Sn5Ge4Si3 in P3m1 | hybrid DFT (HSE06) (remark: doubtful: it includes the strain energy of another functional's geometry) | heat of formation: 0.15 eV/atom
MoSi in #198 | OFR2 (remark: doubtful: it includes the strain energy of another functional's geometry) | heat of formation: -0.32 eV/atom